formula  system  functional  remark  result
half-monolayer (2×1) phase of O in triply coordinated sites on Mo(110)  C atom (bonded to 2 H, C and Zn) of intact adsorbed ZnEt2, adsorbed at an areal density of 0.89/nm²  PBEsol ΔSCF on r2SCAN+rVV10 geometries  its lab check passed, but had no case like this; at best metastable, as a reacted form is lower  core-level C 1s binding energy (from the Fermi level, calibrated to one measured line) 283.15 eV
amorphous SiO2 surface with OH at an areal density of 4.1 nm⁻²  C atom (in a molecule with no bond to the surface; bonded to 3 H and O) of intact adsorbed Hf(MeCp)2Me(OMe), adsorbed at an areal density of 0.69/nm²  HSE06 ΔSCF on r2SCAN+rVV10 geometries  its lab check passed, but had no case like this; one small patch, and a learned potential made the glass; the surface is metastable, as it has a lower form  core-level C 1s binding energy (from the vacuum level of the adsorbate-free surface, calibrated to one measured line) 291.84 eV
clean (0001) surface of ruthenium  C atom (in C14H17Ru; bonded to 3 C and Ru; C-C 1.43 to 1.50 Å, C-Ru 2.17 Å) of the adsorbed product of the step Ru(EtCp)2 → C14H17Ru* + H* (Ru(EtCp)2 dissociates at a C-H bond of an ethyl's CH3), adsorbed at an areal density of 0.99/nm²  RPBE ΔSCF on r2SCAN+rVV10 geometries  its lab check passed, but had no case like this; the product may have lower forms; the hole is probably overscreened in this small cell; a charge-transfer final state, so the main line may lie higher  core-level C 1s binding energy (from the Fermi level, calibrated to one measured line) 285.42 eV
monoclinic HfO2(-111) hydroxylated to 2.3 bridged and 2.3 terminal OH groups/nm²  C atom (in C4H10O3P; bonded to 2 H, C and P) of reacted BuPO3H2 (split into C4H10O3P (on Hf) and H (on O)), adsorbed at an areal density of 0.76/nm²  HSE06 ΔSCF on r2SCAN+rVV10 geometries  its lab check passed, but had no case like this; other products may be lower  core-level C 1s binding energy (from the vacuum level of the adsorbate-free surface, calibrated to one measured line) 290.33 eV
O/TiN(111) (1 ML in bulk-continuation N sites, 1/3 of the O present as OH)  C atom (in C8H27MoN4; bonded to 3 H and N; one of 8 alike) of reacted Mo(NMe2)4 (turned into C8H27MoN4 (with H3 from the slab, on O)), adsorbed at an areal density of 1.08/nm²  r2SCAN ΔSCF on r2SCAN+rVV10 geometries  its lab check passed, but had no case like this; an idealized termination; other products may be lower; the hole is probably overscreened in this small cell  core-level C 1s binding energy (from the Fermi level, calibrated to one measured line) 286.34 eV
bare (0001) surface of α-Al2O3  C atom (in C2H3O2; bonded to 3 H and C) of reacted acetic acid (split into C2H3O2 (on Al) and H (on O)), adsorbed at an areal density of 0.73/nm²  HSE06 ΔSCF on r2SCAN+rVV10 geometries  other products may be lower  core-level C 1s binding energy (from the vacuum level of the adsorbate-free surface, calibrated to one measured line) 290.70 eV
CoSi2(111) without adsorbates, its outer trilayer consisting of one Co plane between two Si planes  C atom (bonded to 3 H and C; one of 2 alike) of intact adsorbed acetone, adsorbed at an areal density of 0.91/nm²  PBEsol ΔSCF on r2SCAN+rVV10 geometries  its lab check passed, but had no case like this; a bond of the surface opens  core-level C 1s binding energy (from the Fermi level, calibrated to one measured line) 284.21 eV
clean (111) surface of rhodium  C atom (in C5O5W; bonded to O and W, and to 3 Rh of the surface) of the adsorbed product of the step W(CO)5* → W(CO)4* + CO* (earlier: W(CO)6 dissociates at its bond to CO), adsorbed at an areal density of 1.01/nm²  RPBE ΔSCF on r2SCAN+rVV10 geometries  its lab check passed, but had no case like this; the product may have lower forms  core-level C 1s binding energy (from the Fermi level, calibrated to one measured line) 285.24 eV